## fluorite calcium fluoride
r2SCAN results
formation enthalpy: -4.26 eV atom⁻¹
experiment: formation enthalpy -1219.6 kJ/mol (fluorite, 298.15 K)

## ordered Sc0.4Ga0.2Al0.4N (I-4m2, tetragonal)
PBEsol results
volume: 12.1 A^3/atom

## Ba2N2Br (C2/c), -1.6% uniaxial strain along [100]
PET-MAD-S 1.6 (machine-learned potential) results
frequency of the lowest Γ-point optical mode (negative values denote imaginary frequencies): 65.73 cm-1

## yttrium nickel lithium silicide (YNiLiSi2) (I-4m2, tetragonal)
r2SCAN results
formation enthalpy: -0.68 eV atom⁻¹

## marcasite-type osmium diantimonide
PBEsol results
computed VBM–CBM gap: 0.33 eV
experiment: band gap 0.2 eV

## AlB3SbAs3 (Pm, monoclinic)
rMS-RPBEl results
volume: 17.3 A^3/atom

## BeZnSi2Bi4 (I-4, tetragonal)
PBEsol results
formation enthalpy: 0.29 eV atom⁻¹

## Mg3CdO4 (Pmmm)
HSE06 results
computed minimum direct band gap: 4.410 eV

## InAl2PAs2 (I-4m2), -1% uniaxial strain along [110]
GFN1-xTB (tight binding) results
energy difference ΔE with respect to the unstrained lattice: 0.336 meV/atom
axial stress under uniaxial loading (tensile positive): -0.450 GPa

## NS2O (P-1), at 8 GPa
r²SCAN+D3(BJ) results
computed minimum direct band gap: 2.087 eV

## PtCu2In intermetallic (P4/mmm, tetragonal)
PBEsol+SOC results
density of electronic states g(E) within roughly 0.2 eV on either side of the Fermi level: 0.392 states/eV per atom

## LiIn2AsS2 (I-4m2)
PBEsol results
me*: 0.10 m₀

## NdNi4In intermetallic (F-43m, cubic)
PBEsol results
formation enthalpy: -0.34 eV atom⁻¹

## MgCrF6 (R-3)
LDA results
net magnetic moment μ: 0.25 Bohr magnetons per atom

## InAsS4 (I-4, tetragonal)
PET-MAD-S 1.6+D3(BJ) (machine-learned potential) results
formation enthalpy: -0.40 eV atom⁻¹

## Au5Al (P4/mmm), on the lattice of Pt5Al
HSE06 results
computed VBM–CBM gap: 0.00 eV

## Na2PdO3 (C2/m)
r2SCAN results
volume: 11.0 A^3/atom

## Ca3As2P (P-62m, hexagonal)
r²SCAN+D3(BJ) results
remark: doubtful: it includes the strain energy of another functional's geometry
formation enthalpy: -1.30 eV atom⁻¹

## strontium gold arsenide (SrAu2As2) (I4/mmm, tetragonal), at the lattice parameters of SrPd2As2
LDA results
density of electronic states g(E) within roughly 0.2 eV on either side of the Fermi level: 0.378 states/eV per atom

## ordered Cd0.25Hg0.25Zn0.5Se0.75Te0.25 (P1, triclinic)
LDA results
bulk modulus K: 60 GPa

## Y3Au2In intermetallic (P4/mmm, tetragonal), -1% (100) biaxial strain
WC results
computed VBM–CBM gap: 0.00 eV

## aluminum bismuth oxide (AlBiO4) (Cmmm, orthorhombic)
HSE12 results
computed minimum direct band gap: 1.857 eV

## Al4Sb3Se (Pmm2, orthorhombic)
r2SCAN results
crystallographic density Dx: 5.076 g cm⁻³
mean NN distance: 2.797 Å
a-axis lattice constant: 4.025 Å
unit-cell edge length b: 6.434 Å
c: 6.976 Å
average distance from the Al site to its 6 nearest neighbors: 2.827 Å

## BaSrLaRuO6 (R3, rhombohedral)
MACE-MPA-0 (machine-learned potential) results
remark: not the ground state
isotropic aggregate VS: 2.599 km/s
elastic Debye temperature θD: 347.3 K